Calculated properties

| crystal | space group | case | functional | remark | result |
|---|---|---|---|---|---|
| C migration (outward) at Al$_3$Ta(110) (Al termination) | - | 1.4 C atoms/nm², from its most stable site up to 2.15 Å deep to that on the surface | RPBE + harmonic transition-state theory on rescaled rev-vdW-DF2 geometries and vibrations | not checked against measurements | log₁₀ rate constant (s⁻¹) at 200 °C -6.1; log₁₀ rate constant (s⁻¹) at 300 °C -2.7; log₁₀ rate constant (s⁻¹) at 400 °C -0.4 |
| rock-salt PbSe | Fm-3m | Y on Pb's site, with the pure elements as reservoirs | r2SCAN+rVV10 with HSE06 band edges | not checked against measurements | formation energy (E$_F$ = E$_g$/2) -3.79 eV; favoured charge state with the Fermi energy at the middle of the band gap 1 e |
| tetragonal PbTiO$_3$ | P4mm | Pb-site Ag, with the pure elements as reservoirs | r2SCAN with HSE06 band edges | not checked against measurements | formation energy (E$_F$ = E$_g$/2) 2.07 eV; favoured charge state with the Fermi energy at the middle of the band gap -1 e |
| amorphous In-Ga-Zn-O (In:Ga:Zn = 1:4:1) | - | H atom (of a hydroxyl; nearest O at 0.974 and 2.11 Å; its O has Ga at 2.02 Å (which has 5 O), Zn at 2.04 Å (3 O), In at 2.29 Å (6 O)) at interstitial H (charge -1; as a hydroxyl; nearest metals Zn at 2.3 Å, Ga at 2.3 Å, In at 2.5 Å, Ga at 2.8 Å and Ga at 3.0 Å) | HSE06 on r2SCAN geometries | such values missed their lab check, which had only other elements; a learned potential made the glass; metals trap two of the electrons, and in HSE06 such forms are almost never as stable as charge +1 | C_Q (e²qQ/h) of ²H 0.276 MHz; EFG asymmetry parameter η 0.04 |
| amorphous In-Ga-Zn-O (In:Ga:Zn = 2:3:1) | - | O atom (neighbours Ga at 1.79 Å (which has 4 O), In at 2.09 Å (6 O); 3.47 Å from the defect) at an O vacancy (charge +2; the missing O was bonded to 1 In, 1 Ga and 1 Zn; nearest metals In at 2.8 Å, Zn at 2.9 Å, Ga at 3.1 Å, In at 3.3 Å and Ga at 3.5 Å), 1 eV broadening, energy scale calibrated to ZnO's measured peak | r2SCAN with a full core hole | not checked against measurements; a learned potential made the glass; includes a lasting rearrangement of the glass | O K-edge XAS peak cross-section (1st of 3 peaks) 1.05 Mb; O K-edge XAS intensity at the top of peak 2 of 3 (as a cross section) 0.70 Mb; O K-edge XAS peak height (absolute cross section, 3rd of 3 peaks) 0.45 Mb |
| gas-phase dissociative electron attachment e⁻ + BPhCl2 → BPhCl + Cl⁻ | - | - | r2SCAN-D4//ωB97X-D3(BJ) | not checked against measurements | thermodynamic threshold (T = 0 K) 1.53 eV |
| Sb-doped diamond (Fd-3m) with [Sb] = 5.5×10²¹ cm⁻³ (3.12 at.% on C sites) | - | periodic array of neutral dopants, at the undoped r2SCAN lattice, no spin-orbit coupling | LAK on r2SCAN geometries | not checked against measurements | E$_F$ − E$_C$ (rigid-band approximation, undoped host at the same electron concentration) 0.633 eV; density of states at E$_F$ with the host bands unperturbed and E$_F$ shifted to give the same electron concentration 1.5e+22 per eV per cm³ |
| Mo | Im$\bar{3}$m | random substitution of molybdenum by indium, 12.0 per 100 lattice sites, atoms at rest, averaged over directions | r2SCAN + Kubo-Greenwood on PBEsol geometries | - | ρ$_{res}$ 92.3 μΩ·cm; specific residual resistivity of the defects ρ$_0$/c 7.7 μΩ cm per % of sites |
| bixbyite In$_2$O$_3$ | - | In-site Ti paired with In-site Si, charge +2, C1 symmetry, local vibrational mode: the 3rd highest of 5 found about its light atoms | RPBE at r2SCAN's lattice | its lab check passed, but had no case like this | harmonic vibrational frequency 714 cm⁻¹ |
| F-modified W(110) (1.2 F nm⁻² added to the bare surface) | - | recoil ejection of WF from the surface, kick along the outward normal to the group WF as a whole with ligands that it shared with its neighbours, which has 10 W-W and 1 F-W bonds to the surface and whose W lies 1.62 Å below the highest atom, 0.85 nm² cell at 0 K, one trajectory after a recoil of 11.43 eV | r2SCAN molecular dynamics | - | instantaneous restoring force experienced by the WF moiety at time 16.26 fs 3.15 eV/Å; instantaneous restoring force experienced by the WF moiety at time 33.6 fs 2.98 eV/Å; instantaneous restoring force experienced by the WF moiety at time 51.79 fs 4.23 eV/Å; instantaneous restoring force experienced by the WF moiety at time 72.48 fs 3.55 eV/Å; instantaneous restoring force experienced by the WF moiety at time 98.46 fs 3.22 eV/Å; instantaneous restoring force experienced by the WF moiety at time 131.09 fs 2.29 eV/Å |
| near-interface V_W in a-HfO$_2$/1L WSe$_2$ | - | 3.2 Å into the monolayer WSe2 from interface 2, at a site bonded to 6 Se | TASK | one site in one model; one charge is only metastable; the carrier is trapped on other atoms nearby; not converged with the cell's size; the same calculation in HSE06 missed its lab check | Fermi level at the -3/-4 charge-state crossover, relative to the monolayer WSe$_2$ VBM 1.55 eV |
| isolated Sb adatom at the A step of stepped Rh(111) (square microfacet) | - | - | transition-state theory on PBEsol | the same calculation in r2SCAN+rVV10 missed its lab check on barriers | single-path rate of adatom descent at the step via the hopping mechanism at 25 °C 310 s⁻¹; single-path rate of adatom descent at the step via the hopping mechanism at 100 °C 29000 s⁻¹; single-path rate of adatom descent at the step via the hopping mechanism at 250 °C 5e+06 s⁻¹; single-path rate of adatom descent at the step via the hopping mechanism at 400 °C 8.8e+07 s⁻¹ |
| (010) 180° domain wall in orthorhombic Pca21 HfO$_2$ | - | with the tetragonal pattern kept and the polar layers in register, strained across the polar axis by -3% along a and 0% along b | LDA on r2SCAN+rVV10 geometries | not checked against measurements; may be far too low, as this method favours a form midway through the step | domain-wall migration barrier for a one-step shift of the whole wall, with O staying in its cation tetrahedron 69.1 mJ/m² |
| gas-phase reaction SiH2(NEt2)2 + HF → SiH2F(NEt2) + HNEt2 | - | - | CCSD(T)//PBE0-D3(BJ) | not checked against measurements; the reactants first form a complex; the barrier from the reactants' complex may be much higher | ΔH‡ (298 K), one step, relative to separated reactants 5.0 kJ mol⁻¹ |
| rutile SnO$_2$ | - | Sn-site Zn paired with O-site N, charge 0, spin 1/2, about C1 symmetry, nucleus: Sn with 6 O at 2.00 to 2.09 Å, 4.67 Å from the atom with the most spin | hybrid DFT (HSE06) | - | N↑ − N↓ in the atom's Voronoi cell 0.000 electrons |
| amorphous In-Ga-Zn-O (In:Ga:Zn = 5:1:3) | - | In atom (neighbours O at 2.04, 2.20, 2.21, 2.35 and 2.43 Å; H at 1.89 Å; nearest metal Zn at 3.18 Å; 1.89 Å from the defect) at an O vacancy with one H 3.7 Å away (charge +1; as H on metal; the missing O was bonded to 3 In and 1 Zn; the metals nearest to the vacant site are Zn at 1.6 Å, In at 2.1 Å, In at 2.6 Å, Zn at 3.0 Å and In at 3.0 Å) | LAK on r2SCAN geometries | such values missed their lab check, which had only other elements; a learned potential made the glass | ¹¹⁵In NMR quadrupolar coupling parameter C_Q -281 MHz; EFG asymmetry parameter η 0.68 |
| ordered Ge$_{0.25}$Si$_{0.75}$ | P$\bar{4}$m2 | Ge-site Ce, an ordered alloy | hybrid DFT (HSE06) | - | nearest-neighbour Ce–Si distance, charge state +1 2.74 Å; Ce dopant offset from the lattice site at q = +1 1.01 Å; nearest-neighbour Ce–Si distance, charge state 0 2.78 Å; Ce dopant offset from the lattice site at q = 0 1.03 Å; nearest-neighbour Ce–Si distance, charge state -1 2.80 Å; Ce dopant offset from the lattice site at q = -1 1.02 Å |
| diamond cubic Si | Fd-3m | Au on Si's site next to interstitial Na, net spin 1 μB at charge +1 and 0 μB at charge 0 | hybrid DFT (HSE06) | the spin is unsure; such barriers missed their lab check, and real ones can be far lower | Marcus activation energy for electron capture by the defect in charge state +1 1.10 eV; hole capture barrier from Marcus theory (initial charge state 0) 0.05 eV |
| amorphous In-Ga-Zn-O (In:Ga:Zn = 2:1:1) | - | Ga atom (bonded to 4 O at 1.81 to 1.86 Å), defect-free, quenched sample 8 | DFT (r2SCAN) | such values missed their lab check; a learned potential made the glass | NQCC C_Q for Ga-71 20.0 MHz; EFG asymmetry parameter η 0.49 |
| reaction Ru(cymene)(tmm)* → Ru(cyclo[C(CH(CH3)2)CHCHC(CH2)CHCH])(tmm)* + H* on Ru(0001) precovered with 7.5 NH per nm² | - | 1.59 nm² cell, cymene: p-cymene, tmm: trimethylenemethane | RPBE//rev-vdW-DF2 | the layer has a lower arrangement that the search missed; it binds differently on the clean surface | ΔE$_{TS}$ relative to the clean surface (gas-phase reference for both) 1.56 eV |
| HfS2 (P-3m1) with Nb on 2.08% of the Hf sites (3.1×10²⁰ cm⁻³) | - | bulk layered crystal, periodic array of neutral dopants, at the undoped r2SCAN+rVV10 lattice, site symmetry 2/m, no spin-orbit coupling | LAK on r2SCAN+rVV10 geometries | not checked against measurements; another form is close in energy, and other methods may prefer it | magnetic moment per impurity atom 1 μ_B; spin magnetic moment at the Nb site 0.66 μ_B; magnetization on the sites adjacent to Nb 0.01 μ_B |
| interstitial Cl near the interface of amorphous Al2O3 on amorphous InGa3Zn2O8 | - | 1.3 Å into the amorphous InGa3Zn2O8 from interface 2, bonded to 1 Ga + 1 In + 1 Zn at charge +1, bonded to 1 Ga + 1 Zn at charge -1 | DFT (r2SCAN) | one site in one model; a metastable level in HSE06; the glass itself may hold the carrier; includes a wider rearrangement of the stack; involves a charge at which the stack's own anions bond to each other; the defect moves or rebonds away from this site; not converged with the cell's size; the same calculation in HSE06 missed its lab check | E(+1/0) − E$_V$, with E$_V$ of amorphous InGa$_3$Zn$_2$O$_8$ 1.03 eV |
| theta-Al2O3 | C2/m | Ga on Al's site next to a vacancy of O, in its lowest form at each charge | hybrid DFT (HSE06) | the supercell may bias an open shell's anisotropy; not checked against measurements | change in defect formation energy at -1.5% volumetric strain under hydrostatic deformation, charge state -1, Fermi level at the VBM 49 meV; change in defect formation energy at +1.5% volumetric strain under hydrostatic deformation, charge state -1, Fermi level at the VBM -57 meV; formation energy at -2% (001) biaxial strain relative to the unstrained crystal, charge state -1, Fermi level at the valence band maximum -23 meV; change in defect formation energy at -1% strain under uniaxial stress along [100], charge state -1, Fermi level at the VBM 24 meV; change in defect formation energy at +1% strain under uniaxial stress along [100], charge state -1, Fermi level at the VBM -28 meV |
| Al$_3$O$_3$N in the amorphous state | - | reaction Al-O + HCl → Al-Cl + H-O of one molecule with one Al-O bond, at one 1.76 Å bond picked as typical, with the attacked Al bonded to 2 O and 2 N, and the leaving O to 3 Al at angles of 93° and 137° to the bond | rev-vdW-DF2 on r2SCAN+rVV10 geometries | the same calculation in r2SCAN+rVV10 missed its lab check on reaction energies; a learned potential made the glass; other bonds change too; the search is unsure in glasses with a metal; the attacked bond doesn't fully break | reaction energy relative to the gas-phase molecule and the pristine glass (negative = exothermic) 2.09 eV |